Simulation summary

U2OsC2 (space group I4/mmm) by r²SCAN → electrons per atom (filled shells, U 6d) 2.7, electrons per atom (filled shells, U 5f) 2.7, band centre from the Fermi level (filled shells, U 5f) -1.22 eV, electrons per atom (filled shells, Os 5d) 6.7, band centre from the Fermi level (filled shells, Os 5d) -2.60 eV, electrons per atom (filled shells, C 2p) 2.9
PdInGa (space group Pnma) by r²SCAN → electrons per atom (filled shells, Ga 4s) 1.1, band centre from the Fermi level (filled shells, Ga 4s) -6.62 eV, electrons per atom (filled shells, Ga 4p) 2.1, band centre from the Fermi level (filled shells, Ga 4p) -3.98 eV